GGA-PBEsol predicts that Mo3Al (Immm) has a Voigt-Reuss-Hill Poisson ratio ν<sub>VRH</sub> of 0.302, a v<sub>L</sub> (polycrystal) of 6.518 km/s, a transverse elastic wave velocity in the polycrystal of 3.469 km/s and a θ<sub>D</sub> from the mean sound velocity of 466.8 K.
GGA-PBEsol gives orthorhombic ZnRh<sub>2</sub>Ta (No. 47) a Voigt-Reuss-Hill Poisson ratio ν<sub>VRH</sub> of 0.332, a v<sub>L</sub> (polycrystal) of 5.122 km/s, a transverse elastic wave velocity in the polycrystal of 2.567 km/s and a θ<sub>D</sub> from the mean sound velocity of 352.6 K.
GGA-PBEsol gives cubic AlCu<sub>4</sub>Sc (No. 216) a Voigt-Reuss-Hill Poisson ratio ν<sub>VRH</sub> of 0.293, a v<sub>L</sub> (polycrystal) of 5.777 km/s, a transverse elastic wave velocity in the polycrystal of 3.124 km/s and a θ<sub>D</sub> from the mean sound velocity of 436.4 K.
HSE06 predicts that cubic PdSiTe (No. 216) has a Voigt-Reuss-Hill Poisson ratio ν<sub>VRH</sub> of 0.445, a v<sub>L</sub> (polycrystal) of 4.003 km/s, a transverse elastic wave velocity in the polycrystal of 1.262 km/s and a θ<sub>D</sub> from the mean sound velocity of 155.0 K.
HSE03 gives cubic GaAgFr<sub>2</sub>F<sub>6</sub> (No. 225) a Voigt-Reuss-Hill Poisson ratio ν<sub>VRH</sub> of 0.414.
GGA-PBEsol predicts that W3Mn (Cmmm) has a Voigt-Reuss-Hill Poisson ratio ν<sub>VRH</sub> of 0.305, a v<sub>L</sub> (polycrystal) of 5.219 km/s, a transverse elastic wave velocity in the polycrystal of 2.763 km/s and a θ<sub>D</sub> from the mean sound velocity of 376.1 K.
GGA-PBEsol gives cubic Cu<sub>4</sub>AgTi (No. 216) a Voigt-Reuss-Hill Poisson ratio ν<sub>VRH</sub> of 0.304, a v<sub>L</sub> (polycrystal) of 5.376 km/s, a transverse elastic wave velocity in the polycrystal of 2.855 km/s and a θ<sub>D</sub> from the mean sound velocity of 404.5 K.
GGA-PBEsol predicts that cubic Ti<sub>3</sub>HfCN<sub>3</sub> (No. 221) has a Voigt-Reuss-Hill Poisson ratio ν<sub>VRH</sub> of 0.212, a v<sub>L</sub> (polycrystal) of 8.476 km/s, a transverse elastic wave velocity in the polycrystal of 5.125 km/s and a θ<sub>D</sub> from the mean sound velocity of 781.8 K.